Computed values

TiMoN2 [P-6m2, #187], (11-20) surface, 5.7 Å slab by DFT (LDA) -> average DOS within approximately ±0.2 eV of the Fermi level 0.710 states/eV per atom
PdAs2 [I4/mmm] by PBE+D3(BJ) -> average DOS within approximately ±0.2 eV of the Fermi level 0.411 states/eV per atom, average Fermi velocity 7.914 10⁵ m/s
ordered In0.5Ga0.5Bi [P-4m2, #115], (001) surface, 19.0 Å slab by DFT-PBEsol (remark: doubtful: the k-mesh, or the interpolation on it, may be too coarse) -> average DOS within approximately ±0.2 eV of the Fermi level 0.277 states/eV per atom
Ta2VC3 [Immm, #71] by DFT-PBE -> average DOS within approximately ±0.2 eV of the Fermi level 0.424 states/eV per atom
Ta2WMo2 [Fmmm, #69], (010) surface, 9.1 Å slab by DFT (LDA) -> average DOS within approximately ±0.2 eV of the Fermi level 0.797 states/eV per atom
GaAl [Cmmm], (100) surface, 10.1 Å film by DFT-PBEsol -> average DOS within approximately ±0.2 eV of the Fermi level 0.408 states/eV per atom
NbWMo [Fmm2, #42], (010) surface, 11.2 Å slab by DFT (LDA) -> average DOS within approximately ±0.2 eV of the Fermi level 0.753 states/eV per atom
CrTiHfN3 [Imm2], (010) surface, 4.3 Å film by DFT-PBEsol -> average DOS within approximately ±0.2 eV of the Fermi level 0.417 states/eV per atom, near-EF spin polarization 1.49 %, largest on-site spin moment 2.424 μB